DFT results

formula, symmetry, system, functional, remark, surface energy [J/m^2]
Na5In2Ga3O10, No. 82, (100) surface plane, r2SCAN+rVV10, -, 1.19
Sc2NiGe6, No. 65, "(150) surface plane, no spin", r²SCAN, -, 1.13
BaCuSi, No. 194, (11-24) surface plane, r2SCAN+rVV10, -, 0.91
TiP2, I4/mcm, (101) surface, r²SCAN, -, 1.27
NdNi2Ge2, No. 139, "(105) surface plane, no spin", r²SCAN, -, 1.31
LaHg2Ga3, No. 63, (001) surface plane, r²SCAN, -, 0.55
SrLaAlO4, No. 107, (001) surface plane, r²SCAN, may be polar, 1.10
ScTi5N3, No. 12, (11-1) surface plane, r²SCAN, -, 2.34
BaPdPtIn2, P4/nmm, (113) surface, r²SCAN, -, 0.82
Nd2HfBO2N3, No. 62, (010) surface plane, r²SCAN, -, 0.76
AuCrO2, R-3m, (01-12) surface, r²SCAN, -, 1.10
Lu2Al2S2F7, I4/mmm, (001) surface, r²SCAN, -, 0.76
Rh5Pd2, No. 166, (0001) surface plane, GGA-PBEsol, -, 1.59
Zn4HfTe6, No. 164, (0001) surface plane, r²SCAN, -, 0.03
Mg3Se2S, No. 9, (33-1) surface plane, r2SCAN+rVV10, -, 0.68
MgPt3Sn5, No. 44, (101) surface plane, GGA-PBEsol, -, 0.79
BePtBr6, No. 20, (010) surface plane, r²SCAN, -, 0.04
TiTa4N5, R-3m, (01-12) surface, r²SCAN, -, 2.44
Sc3HfHgB7, No. 162, (0001) surface plane, r²SCAN, -, 0.72
WZn2Ga, P4/mmm, (111) surface, r²SCAN, -, 0.85
ScPt5Si, P4/mmm, (113) surface, GGA-PBEsol, -, 2.14
Ta9Nb2Tl, No. 129, (001) surface plane, r²SCAN, -, 0.25
Ba2AlSbTe2, No. 62, (101) surface plane, r2SCAN+rVV10, -, 0.49
V2P, No. 62, (112) surface plane, r²SCAN, -, 1.99